Calculated properties

bare amorphous InGaZnO4, surface Ga atom (bonded to 3 O, and to O of the adsorbate; 2.0 Å below the adsorbate-free surface's top heavy atom) beside intact adsorbed hexafluoroacetylacetone (enol), coverage 0.86 per nm² | PBEsol ΔSCF on r²SCAN+rVV10 geometries (remark: its lab check passed, but had no case like this; one small patch, and a learned potential made the glass; its calibration, in a metal, may not carry over; at best metastable, as a reacted form is lower; a bond of the surface opens) | Ga 2p3/2 binding energy (referenced to the vacuum level of the adsorbate-free surface, calibrated to one measured line) 1123.42 eV